DFT results

[r²SCAN] Ba3La6Co2Cu (#162): heat of formation = 0.03 eV/atom
[GGA-PBEsol] Ba2YS3 (#164): heat of formation = -2.13 eV/atom
[LDA] LiVSe2 (#160) (remark: doubtful: it includes the strain energy of another functional's geometry): heat of formation = -0.99 eV/atom
[SG4] Ba4GeTeIBr (#10): heat of formation = -1.43 eV/atom
[r²SCAN] BaCuSn (#129): heat of formation = -0.43 eV/atom
[OFR2] MnPd5 (#12) (remark: not the ground state; doubtful: it includes the strain energy of another functional's geometry): heat of formation = -0.16 eV/atom
[GGA-PBEsol] Al3In2P2Sb3 (Imm2): heat of formation = -0.19 eV/atom
[SOGGA] ordered In0.6Ga0.4As0.6Sb0.4 (#44) (remark: doubtful: it includes the strain energy of another functional's geometry): heat of formation = -0.09 eV/atom
[r²SCAN+rVV10] In3AlAs4 (P3m1): heat of formation = -0.40 eV/atom
[BEEF-vdW] Pd8AuSn6 (R-3) (remark: doubtful: it includes the strain energy of another functional's geometry): heat of formation = -0.35 eV/atom
[r²SCAN] Fe5PtPd4 (#123): heat of formation = -0.17 eV/atom
[PET-MAD-S 1.6 (machine-learned potential)] ordered Bi2S0.5Se0.5Te2 (#8) (remark: doubtful: it includes the strain energy of another functional's geometry): heat of formation = -0.31 eV/atom
[SevenNet-l3i5 (machine-learned potential)] Cs2TlMnCl6 (#225): heat of formation = -1.48 eV/atom
[BLYP] LaPdAgSn2 (#129) (remark: doubtful: it includes the strain energy of another functional's geometry): heat of formation = -0.51 eV/atom
[PET-OMAD-S (machine-learned potential)] Ti4GaSn (#187): heat of formation = -0.41 eV/atom
[AM05] HfTiCu (I4mm) (remark: doubtful: it includes the strain energy of another functional's geometry): heat of formation = -0.11 eV/atom
[AM05] ordered HgSn0.5Ge0.5P2 (#82) (remark: doubtful: it includes the strain energy of another functional's geometry): heat of formation = -0.10 eV/atom
[OFR2] LaRhPdP2 (#129) (remark: doubtful: it includes the strain energy of another functional's geometry): heat of formation = -1.16 eV/atom
[OFR2] Ta3Au2 (#139) (remark: doubtful: it includes the strain energy of another functional's geometry): heat of formation = -0.16 eV/atom
[r²SCAN+D3(BJ)] Cu2HfS3 (#11): heat of formation = -1.07 eV/atom
[r²SCAN+SOC] Sr2GaSbP (#11) (remark: doubtful: it includes the strain energy of another functional's geometry): heat of formation = -0.98 eV/atom
[SOGGA] ordered Mg0.25Zn0.5Hg0.25S0.25Te0.75 (#6): heat of formation = -0.43 eV/atom
[GGA-PBEsol] IrP2 (P21/c): heat of formation = -0.79 eV/atom
[MACE-MPA-0+D3(BJ) (machine-learned potential)] RbBa2TaO5 (#71): heat of formation = -2.86 eV/atom
[r²SCAN] Rh3NiGa2 (#164): heat of formation = -0.54 eV/atom
[r²SCAN] V2Pd3Au3 (#69): heat of formation = -0.18 eV/atom
[OFR2] AgCuSn (#216) (remark: doubtful: it includes the strain energy of another functional's geometry): heat of formation = 0.06 eV/atom
[GGA-PBEsol] La2CeIn2 (Immm): heat of formation = -0.32 eV/atom
[AM05] Ba3Y4O9 (R3) (remark: doubtful: it includes the strain energy of another functional's geometry): heat of formation = -3.30 eV/atom
[HSE] LiAl2Pt3Pd6 (#12): heat of formation = -0.64 eV/atom
[r²SCAN] Na2Pb2S3 (C2/m): heat of formation = -0.92 eV/atom
[r²SCAN] Sr2MgRhO6 (#87) (remark: not the ground state): heat of formation = -2.20 eV/atom